{"compound": "Co4Ni", "space_group": "Immm", "method": "r²SCAN", "K_0 [GPa]": 212}
{"compound": "ScFeSi2", "space_group": "Cmce", "method": "r²SCAN", "K_0 [GPa]": 137}
{"compound": "CrPd4Pt3", "space_group": "Immm", "method": "r²SCAN", "K_0 [GPa]": 208}
{"compound": "Sr4AlGe3", "space_group": "Pmm2", "method": "r²SCAN", "K_0 [GPa]": 40}
{"compound": "Sr2Au4Ga3Sn", "space_group": "P-4m2", "method": "r²SCAN", "K_0 [GPa]": 76}
{"compound": "Sr3InO", "space_group": "Pm-3m", "method": "r2SCAN+rVV10", "K_0 [GPa]": 44}
{"compound": "NbSe2Br2", "space_group": "P-1", "method": "r2SCAN+rVV10", "K_0 [GPa]": 27}
{"compound": "Y2Ti2O5Te2", "space_group": "I4/mmm", "method": "r2SCAN+rVV10", "K_0 [GPa]": 61}